Task: estimate the PBEsol result for the Mo_{In} defect in InSb (indium antimonide) (substitution level 1/16).
Answer: substitution energy 3.0 eV